* α-cristobalite SiO2(101) with 4.9 single silanols per nm², Al atom (bonded to 3 Br, and to O of the surface) of intact adsorbed AlBr3, coverage 0.61 per nm²: r2SCAN on r2SCAN+rVV10 geometries atoms-in-molecules (AIM) charge on Al in the ground state 2.34 e, Q_Bader of Al (final state, incl. core-hole charge) 2.35 e, Bader electron gain ΔN of the adsorbate in response to core ionization (overestimates the transferred charge) 0.13
* polar orthorhombic (Pca21) HfO2 with Y on 6.25% of the cation sites, Sc on 6.25% of the cation sites and compensating vacancies on 3.12% of the O sites, stress-free, one quasi-random Hf28Y2Sc2O62 cell, uniform polarization reversal through the tetragonal structure: PBEsol (remark: the same calculation in r2SCAN+rVV10 missed its lab check; real films switch at far lower fields) forward intrinsic coercive field (maximum-slope estimate from the switching path) 9.5 MV/cm, backward intrinsic coercive field (maximum-slope estimate from the switching path) 7.3 MV/cm
* unimolecular decomposition of SiFClI2(g) to SiFI2(g) and Cl(g): B2GP-PLYP-D3(BJ)//ωB97X-D3(BJ) (remark: not checked against measurements) bond dissociation energy at 0 K 4.46 eV
* amorphous InGaZnO4 with a low mass density of 5.53 g cm⁻³, O atom (bonded to 2 In and 1 Ga at 1.89 to 2.20 Å), non-defective cell, melt-quench realization 1: LAK on r2SCAN geometries (remark: such values missed their lab check; a learned potential made the glass) ¹⁷O quadrupole coupling C_Q (eQV_zz/h) 5.01 MHz